{"formula": "the reaction CH3CH(CH3)OH* → CH3C(CH3)OH* + H* on Ru(0001) precovered with 11.8 F per nm²", "case": "1.02 nm² cell", "xc": "r²SCAN+rVV10//rev-vdW-DF2", "remark": "the same calculation in rev-vdW-DF2 missed its lab check on clean surfaces' barriers; the barrier may be too high, as the path starts above the reactants' lowest state; the barrier may be too low, as DFT didn't follow the whole path; any barrier to entering the layer is left out", "TS energy vs. gas-phase reactant [eV]": -0.43}